Computed values

Compound & Case & Functional & Remark & Result \\
\hline
Mg–Se pair (neutral atoms, isolated) & b = 0 trajectory on the lowest electronic state found, as a function of relative translational energy & scalar-relativistic ωB97M-V & not checked against measurements & r$_{min}$(E = 1000 eV) 0.4678 Å; r$_{min}$(E = 3000 eV) 0.3088 Å \\
a-SiC:H with 42 at.% H (modeled as Si$_{40}$C$_{44}$H$_{60}$) & reaction Si-H + HF → Si-F + H2 of one molecule with one Si-H bond, arithmetic mean across 3 typical bonds & rev-vdW-DF2 on r²SCAN+rVV10 geometries & the same calculation in r2SCAN+rVV10 missed its lab check on reaction energies; the glass is a bond-switching model & net reaction energy (zero at infinitely separated molecule and glass, byproduct evolved as free gas, exothermic negative) -1.23 eV \\